Relaxed structures from a DFT study of Be on Si's site at the perfect screw dislocation in Si (Fd-3m)

They can include metastable forms and reference structures, such as a clean host or a free molecule. Learned potentials proposed many of the starting structures, and made any amorphous part.

The defect in the dipole's cell (BeSi575, charge +2), relaxed in r2SCAN:
576
Lattice="20.3435 -18.8596 1.9249 19.8426 18.8596 -1.9245 0 0 15.3992" pbc="T T T"
Si 28.893 9.818 -0.951
Si 13.281 8.959 -0.692
Si 26.655 9.082 -0.732
Si 13.276 6.603 -0.629
Si 15.499 9.767 -0.551
Si 24.407 13.011 -0.573
Si 17.763 5.874 -0.464
Si 24.442 5.93 -0.534
Si 19.981 6.68 -0.453
Si 19.971 9.039 -0.493
Si 22.193 9.844 -0.536
Si 15.493 12.126 -0.51
Si 22.184 12.205 -0.481
Si 17.71 12.93 -0.439
Si 17.792 3.518 -0.324
Si 17.672 15.287 -0.295
Si 19.889 16.104 -0.284
Si 15.735 0.36 -0.033
Si 39.034 0.378 0.025
Si 19.838 18.457 -0.032
Si 5.588 0.438 0.081
Si 28.797 0.541 0.31
Si 24.65 -3.508 0.361
Si 13.507 -2.813 0.358
Si 5.482 2.783 0.358
Si 34.518 3.466 0.401
Si 26.87 -2.69 0.471
Si 32.3 2.645 0.527
Si 11.318 -3.701 0.644
Si 7.714 3.505 0.606
Si 11.308 -6.02 0.721
Si 7.709 5.878 0.699
Si 29.126 -6.731 0.802
Si 30.02 6.673 0.854
Si 30.024 9.032 0.926
Si 9.054 -6.683 1.046
Si 9.924 6.643 1.046
Si 9.927 9.004 0.961
Si 31.326 -5.953 1.187
Si 27.758 3.696 1.247
Si 27.765 6.013 1.171
Si 12.159 9.752 1.191
Si 25.546 9.853 1.242
Si 12.201 2.674 1.345
Si 14.408 5.84 1.341
Si 25.541 12.218 1.304
Si 31.056 -3.62 1.356
Si 6.757 -2.664 1.379
Si 16.629 6.641 1.437
Si 23.326 6.707 1.403
Si 16.622 9 1.389
Si 23.318 9.067 1.373
Si 18.842 9.804 1.431
Si 14.368 12.907 1.401
Si 4.536 -3.485 1.505
Si 25.577 2.795 1.523
Si 14.422 3.481 1.489
Si 21.106 5.904 1.478
Si 18.831 12.162 1.48
Si 21.049 12.967 1.467
Si 33.381 -2.813 1.644
Si 10.281 -0.55 1.601
Si 18.92 2.735 1.633
Si 21.132 3.545 1.611
Si 21.014 15.323 1.612
Si 25.519 0.435 1.834
Si 33.404 -0.462 1.869
Si 16.786 -0.431 1.949
Si 23.356 -0.38 1.906
Si 35.652 0.34 1.938
Si 2.186 0.415 1.911
Si 12.402 0.351 1.88
Si 18.994 0.382 1.898
Si 6.669 -0.34 2.028
Si 19.147 -16.126 2.193
Si 21.36 -15.31 2.207
Si 21.312 -3.535 2.199
Si 16.842 -2.786 2.182
Si 23.535 -2.722 2.241
Si 21.35 -12.95 2.336
Si 19.102 -6.696 2.334
Si 21.325 -5.891 2.34
Si 14.626 -3.587 2.288
Si 35.637 2.692 2.283
Si 4.359 3.575 2.283
Si 16.883 -12.222 2.379
Si 23.57 -12.146 2.406
Si 16.882 -9.86 2.428
Si 23.579 -9.783 2.433
Si 19.105 -9.056 2.381
Si 14.637 -5.944 2.421
Si 28.203 -3.488 2.374
Si 14.659 -13.027 2.474
Si 25.816 -6.616 2.486
Si 10.151 -2.773 2.511
Si 12.418 -9.089 2.627
Si 25.804 -8.977 2.565
Si 12.419 -6.74 2.632
Si 31.161 3.487 2.571
Si 28.068 -5.846 2.661
Si 8.81 2.865 2.653
Si 31.158 5.851 2.705
Si 28.842 0.587 2.842
Si 8.705 0.56 2.93
Si 28.895 9.831 2.905
Si 7.933 -5.865 3.038
Si 11.058 5.843 3.037
Si 32.499 -6.758 3.118
Si 28.911 2.889 3.089
Si 26.662 9.077 3.147
Si 7.941 -3.497 3.156
Si 11.058 3.477 3.18
Si 13.282 6.628 3.228
Si 26.667 6.719 3.159
Si 13.276 8.991 3.164
Si 24.444 5.933 3.325
Si 15.5 9.777 3.299
Si 22.19 9.838 3.312
Si 15.491 12.136 3.338
Si 24.403 13.001 3.266
Be 30.301 -2.671 3.398
Si 24.465 3.576 3.448
Si 17.757 5.868 3.383
Si 19.976 6.674 3.393
Si 19.968 9.034 3.354
Si 22.181 12.197 3.366
Si 17.708 12.939 3.412
Si 34.662 -3.594 3.48
Si 3.382 -2.717 3.485
Si 15.564 2.696 3.469
Si 17.78 3.509 3.521
Si 36.888 -2.786 3.562
Si 22.254 2.768 3.555
Si 17.671 15.297 3.552
Si 19.886 16.107 3.568
Si 26.81 -0.325 3.694
Si 3.234 -0.377 3.826
Si 20.115 -0.401 3.849
Si 36.855 -0.432 3.804
Si 15.607 0.352 3.825
Si 22.306 0.415 3.82
Si 39.065 0.381 3.844
Si 19.821 18.458 3.84
Si 13.38 -0.46 3.926
Si 32.438 0.348 3.913
Si 5.401 0.436 3.898
Si 22.491 -16.093 4.106
Si 18.016 -15.355 4.148
Si 17.97 -3.567 4.119
Si 20.187 -2.755 4.092
Si 24.775 -3.481 4.18
Si 13.491 -2.805 4.206
Si 30.328 -0.591 4.226
Si 5.47 2.796 4.209
Si 18.006 -12.992 4.285
Si 24.692 -12.928 4.332
Si 20.229 -12.182 4.27
Si 20.233 -9.819 4.307
Si 22.459 -9.012 4.344
Si 15.764 -6.723 4.332
Si 22.467 -6.649 4.283
Si 17.985 -5.923 4.253
Si 27.072 -2.653 4.267
Si 34.51 3.485 4.265
Si 13.544 -12.238 4.443
Si 15.764 -9.082 4.368
Si 24.7 -5.839 4.375
Si 32.289 2.679 4.416
Si 26.914 -12.144 4.501
Si 13.544 -9.884 4.507
Si 26.924 -9.787 4.508
Si 11.256 -3.525 4.459
Si 7.655 3.685 4.491
Si 11.267 -5.9 4.556
Si 7.671 6.005 4.562
Si 29.179 -6.663 4.668
Si 30.025 6.655 4.696
Si 29.151 -9.027 4.75
Si 9.934 9.029 4.807
Si 30.022 9.018 4.769
Si 9.049 -6.665 4.905
Si 9.922 6.67 4.887
Si 31.419 -5.97 5.021
Si 31.452 -3.637 5.032
Si 27.808 5.889 5.039
Si 27.823 3.516 5.137
Si 12.16 9.78 5.064
Si 25.53 9.876 5.09
Si 6.765 -2.695 5.199
Si 12.212 2.644 5.221
Si 14.408 5.828 5.189
Si 16.624 8.998 5.237
Si 23.311 9.069 5.224
Si 25.526 12.23 5.158
Si 4.542 -3.501 5.342
Si 14.431 3.464 5.343
Si 21.099 5.908 5.327
Si 16.629 6.636 5.287
Si 23.317 6.709 5.253
Si 18.845 9.803 5.28
Si 18.836 12.164 5.327
Si 14.381 12.913 5.264
Si 21.055 12.971 5.315
Si 33.614 -2.811 5.445
Si 25.594 2.782 5.37
Si 8.685 0.53 5.451
Si 18.911 2.737 5.477
Si 21.123 3.55 5.456
Si 21.025 15.329 5.458
Si 25.712 0.434 5.644
Si 6.566 -0.372 5.733
Si 23.487 -0.372 5.744
Si 33.655 -0.446 5.722
Si 18.974 0.382 5.722
Si 16.784 -0.435 5.75
Si 2.186 0.413 5.809
Si 35.818 0.366 5.787
Si 12.297 0.32 5.873
Si 19.159 -16.126 6.035
Si 21.35 -3.528 6.028
Si 16.834 -2.787 6.018
Si 21.372 -15.315 6.05
Si 14.62 -3.593 6.13
Si 23.591 -2.717 6.06
Si 35.674 2.707 6.122
Si 4.355 3.573 6.139
Si 21.356 -12.956 6.183
Si 16.885 -12.213 6.232
Si 19.11 -9.049 6.232
Si 19.111 -6.689 6.183
Si 21.336 -5.884 6.187
Si 14.662 -13.015 6.335
Si 23.576 -12.153 6.254
Si 16.886 -9.852 6.279
Si 23.577 -9.794 6.282
Si 25.812 -6.645 6.341
Si 14.636 -5.949 6.26
Si 12.411 -9.088 6.449
Si 25.804 -9.009 6.411
Si 12.41 -6.73 6.434
Si 28.084 -3.493 6.375
Si 8.818 2.753 6.358
Si 28.037 -5.86 6.523
Si 10.159 -2.883 6.505
Si 31.126 3.485 6.451
Si 31.138 5.854 6.566
Si 30.365 -0.555 6.702
Si 28.892 9.817 6.748
Si 10.262 -0.578 6.779
Si 7.915 -5.86 6.897
Si 30.319 -2.873 6.924
Si 11.041 5.842 6.875
Si 32.504 -6.722 6.999
Si 7.908 -3.496 7.036
Si 11.026 3.474 6.999
Si 26.657 6.73 6.961
Si 13.282 8.962 7.004
Si 26.656 9.079 6.969
Si 28.92 2.758 7.088
Si 13.277 6.606 7.07
Si 24.404 13.011 7.129
Si 17.762 5.876 7.236
Si 24.443 5.925 7.164
Si 19.981 6.681 7.247
Si 19.969 9.041 7.208
Si 15.501 9.768 7.15
Si 22.191 9.845 7.165
Si 15.499 12.126 7.19
Si 22.18 12.206 7.222
Si 3.401 -2.72 7.327
Si 15.581 2.703 7.327
Si 24.46 3.567 7.289
Si 17.715 12.932 7.263
Si 34.726 -3.594 7.351
Si 36.923 -2.783 7.439
Si 22.247 2.764 7.392
Si 17.792 3.519 7.375
Si 17.698 15.288 7.413
Si 19.904 16.104 7.423
Si 32.398 0.332 7.6
Si 22.3 0.408 7.619
Si 13.569 -0.455 7.742
Si 3.363 -0.376 7.684
Si 20.093 -0.403 7.671
Si 26.679 -0.367 7.697
Si 36.866 -0.431 7.702
Si 15.735 0.359 7.666
Si 39.054 0.387 7.719
Si 19.844 18.457 7.668
Si 5.588 0.439 7.78
Si 20.19 -2.756 7.919
Si 22.485 -16.091 7.965
Si 18.039 -15.337 7.992
Si 17.968 -3.563 7.954
Si 28.79 0.541 8.018
Si 18.018 -12.981 8.131
Si 20.235 -12.178 8.114
Si 22.454 -6.66 8.136
Si 17.978 -5.921 8.098
Si 24.676 -3.502 8.067
Si 13.506 -2.814 8.056
Si 5.482 2.784 8.056
Si 34.526 3.476 8.103
Si 24.691 -12.93 8.191
Si 20.232 -9.82 8.155
Si 15.758 -9.081 8.218
Si 22.453 -9.018 8.192
Si 15.755 -6.722 8.181
Si 24.676 -5.86 8.223
Si 26.896 -2.694 8.192
Si 32.31 2.656 8.232
Si 13.528 -12.229 8.297
Si 11.317 -3.701 8.343
Si 7.714 3.506 8.305
Si 26.906 -12.13 8.399
Si 13.528 -9.863 8.354
Si 26.915 -9.779 8.385
Si 11.307 -6.02 8.42
Si 7.709 5.88 8.396
Si 29.156 -6.672 8.519
Si 29.149 -9.035 8.606
Si 30.018 6.673 8.554
Si 30.023 9.032 8.626
Si 9.053 -6.684 8.746
Si 9.924 6.645 8.742
Si 9.927 9.008 8.656
Si 31.367 -5.903 8.884
Si 27.765 6.009 8.875
Si 12.16 9.753 8.889
Si 25.545 9.852 8.941
Si 31.362 -3.529 8.984
Si 12.201 2.673 9.042
Si 27.757 3.689 8.951
Si 14.407 5.84 9.04
Si 25.541 12.217 9.004
Si 6.751 -2.665 9.082
Si 16.628 6.642 9.138
Si 23.326 6.706 9.1
Si 16.62 9.001 9.093
Si 23.317 9.066 9.071
Si 18.84 9.805 9.134
Si 14.372 12.908 9.104
Si 4.528 -3.486 9.209
Si 25.572 2.795 9.223
Si 14.422 3.48 9.188
Si 21.106 5.902 9.177
Si 18.826 12.163 9.186
Si 21.044 12.968 9.172
Si 33.584 -2.802 9.265
Si 10.28 -0.551 9.302
Si 18.92 2.733 9.33
Si 21.132 3.543 9.307
Si 21.004 15.322 9.329
Si 33.474 -0.455 9.541
Si 25.505 0.435 9.528
Si 16.787 -0.433 9.646
Si 23.341 -0.38 9.604
Si 12.402 0.349 9.578
Si 2.19 0.416 9.611
Si 18.994 0.38 9.594
Si 35.696 0.36 9.63
Si 6.666 -0.341 9.729
Si 19.156 -16.12 9.89
Si 21.367 -15.306 9.904
Si 21.292 -3.539 9.887
Si 16.847 -2.788 9.872
Si 23.5 -2.724 9.922
Si 21.35 -12.95 10.035
Si 19.098 -6.698 10.031
Si 21.316 -5.895 10.035
Si 14.63 -3.588 9.982
Si 35.656 2.705 9.98
Si 4.358 3.571 9.983
Si 16.885 -12.218 10.079
Si 23.568 -12.148 10.105
Si 16.881 -9.859 10.127
Si 23.571 -9.79 10.133
Si 19.103 -9.057 10.079
Si 14.638 -5.945 10.118
Si 14.662 -13.021 10.174
Si 25.798 -6.629 10.194
Si 28.051 -3.495 10.244
Si 10.151 -2.773 10.211
Si 12.418 -9.09 10.326
Si 25.79 -8.984 10.266
Si 12.42 -6.741 10.331
Si 31.157 3.485 10.269
Si 28.032 -5.863 10.379
Si 8.808 2.862 10.351
Si 31.154 5.85 10.406
Si 28.802 0.567 10.526
Si 8.703 0.558 10.63
Si 28.895 9.832 10.604
Si 7.932 -5.865 10.737
Si 11.058 5.838 10.732
Si 32.506 -6.757 10.806
Si 28.908 2.874 10.796
Si 26.663 9.077 10.846
Si 7.941 -3.497 10.856
Si 30.246 -2.771 10.925
Si 11.057 3.473 10.877
Si 13.28 6.625 10.927
Si 26.665 6.72 10.859
Si 13.273 8.987 10.863
Si 24.442 5.934 11.024
Si 15.495 9.778 11.005
Si 22.19 9.836 11.011
Si 15.477 12.138 11.047
Si 24.403 13.001 10.966
Si 24.461 3.578 11.147
Si 17.757 5.866 11.082
Si 19.976 6.673 11.092
Si 19.968 9.032 11.054
Si 22.182 12.196 11.067
Si 17.696 12.939 11.121
Si 34.699 -3.596 11.184
Si 3.374 -2.719 11.195
Si 15.565 2.694 11.167
Si 17.781 3.506 11.22
Si 36.907 -2.787 11.275
Si 22.251 2.768 11.255
Si 17.634 15.295 11.285
Si 19.86 16.104 11.291
Si 26.765 -0.336 11.403
Si 3.229 -0.378 11.53
Si 20.108 -0.401 11.548
Si 36.867 -0.432 11.506
Si 15.608 0.351 11.524
Si 22.297 0.416 11.52
Si 39.072 0.382 11.546
Si 19.812 18.456 11.549
Si 13.381 -0.461 11.625
Si 5.397 0.433 11.601
Si 32.492 0.355 11.582
Si 22.491 -16.094 11.805
Si 18.029 -15.346 11.847
Si 17.961 -3.568 11.816
Si 20.173 -2.755 11.787
Si 24.634 -3.491 11.907
Si 13.496 -2.806 11.903
Si 30.374 -0.553 11.852
Si 5.466 2.791 11.91
Si 18.009 -12.987 11.984
Si 24.687 -12.934 12.031
Si 20.229 -12.182 11.969
Si 20.225 -9.822 12.006
Si 22.447 -9.02 12.043
Si 15.761 -6.725 12.031
Si 22.443 -6.66 11.985
Si 17.981 -5.925 11.952
Si 26.844 -2.669 12.008
Si 34.517 3.487 11.963
Si 13.542 -12.241 12.144
Si 15.762 -9.084 12.068
Si 24.663 -5.854 12.074
Si 32.296 2.681 12.107
Si 26.909 -12.155 12.2
Si 13.542 -9.886 12.207
Si 26.911 -9.801 12.206
Si 11.26 -3.526 12.156
Si 7.652 3.678 12.191
Si 11.268 -5.9 12.255
Si 7.666 5.995 12.261
Si 29.143 -6.696 12.367
Si 30.023 6.655 12.395
Si 29.139 -9.054 12.452
Si 9.927 9.003 12.503
Si 30.021 9.018 12.469
Si 9.05 -6.665 12.604
Si 9.92 6.65 12.586
Si 31.389 -6.03 12.713
Si 27.806 5.891 12.739
Si 31.392 -3.713 12.795
Si 27.818 3.517 12.838
Si 12.149 9.759 12.766
Si 25.53 9.877 12.788
Si 6.766 -2.696 12.9
Si 12.212 2.643 12.921
Si 14.407 5.826 12.888
Si 16.623 8.996 12.938
Si 23.312 9.068 12.923
Si 25.527 12.23 12.856
Si 4.543 -3.502 13.044
Si 14.431 3.462 13.042
Si 21.098 5.907 13.027
Si 16.629 6.634 12.987
Si 23.316 6.709 12.953
Si 18.844 9.802 12.98
Si 18.834 12.162 13.028
Si 14.349 12.91 12.974
Si 21.054 12.97 13.015
Si 33.565 -2.816 13.109
Si 25.586 2.791 13.074
Si 8.684 0.528 13.151
Si 18.91 2.736 13.178
Si 21.122 3.55 13.157
Si 21.023 15.328 13.162
Si 33.648 -0.456 13.421
Si 6.565 -0.373 13.434
Si 23.472 -0.369 13.447
Si 18.974 0.382 13.424
Si 25.696 0.447 13.351
Si 16.783 -0.435 13.452
Si 2.178 0.409 13.513
Si 35.813 0.357 13.486
Si 12.298 0.319 13.572
Si 19.162 -16.126 13.736
Si 21.299 -3.529 13.746
Si 16.835 -2.787 13.721
Si 21.372 -15.317 13.751
Si 14.621 -3.593 13.831
Si 23.513 -2.715 13.785
Si 35.67 2.7 13.822
Si 4.349 3.566 13.84
Si 21.353 -12.96 13.883
Si 16.885 -12.213 13.932
Si 19.106 -9.051 13.933
Si 19.101 -6.692 13.886
Si 21.322 -5.887 13.89
Si 14.663 -13.015 14.035
Si 23.572 -12.16 13.954
Si 16.883 -9.853 13.98
Si 23.567 -9.803 13.98
Si 25.786 -6.663 14.033
Si 14.636 -5.949 13.96
Si 27.985 -3.51 14.027
Si 12.411 -9.088 14.149
Si 25.792 -9.025 14.109
Si 12.411 -6.73 14.134
Si 8.818 2.751 14.059
Si 31.126 3.484 14.146
Si 28.005 -5.879 14.218
Si 10.163 -2.884 14.203
Si 31.138 5.853 14.263
Si 30.348 -0.595 14.378
Si 10.263 -0.579 14.478
Si 7.917 -5.861 14.595
Si 30.204 -2.908 14.626
Si 11.041 5.837 14.578
Si 32.482 -6.747 14.698
Si 7.913 -3.496 14.734
Si 11.027 3.471 14.701
Si 26.655 6.734 14.66
Si 28.92 2.758 14.784
Si 3.401 -2.72 15.028
Si 15.581 2.703 15.027
Si 24.458 3.573 14.994
Si 34.576 -3.6 15.084
Si 22.246 2.768 15.096
Si 36.826 -2.79 15.167
Si 32.377 0.312 15.29
Si 22.299 0.412 15.327
Si 13.569 -0.454 15.443
Si 3.362 -0.377 15.385
Si 20.092 -0.401 15.376
Si 26.68 -0.358 15.393
Si 36.836 -0.437 15.414
Si 20.175 -2.753 15.642
Si 22.48 -16.096 15.668
Si 18.036 -15.342 15.692
Si 17.958 -3.562 15.668
Si 18.015 -12.985 15.832
Si 20.233 -12.181 15.815
Si 22.448 -6.663 15.836
Si 17.976 -5.921 15.803
Si 24.684 -12.939 15.892
Si 20.23 -9.823 15.856
Si 15.757 -9.082 15.919
Si 22.452 -9.021 15.892
Si 15.754 -6.722 15.883
Si 24.673 -5.863 15.921
Si 13.528 -12.23 15.996
Si 26.898 -12.146 16.099
Si 13.528 -9.864 16.055
Si 26.901 -9.801 16.081
Si 29.136 -9.079 16.301
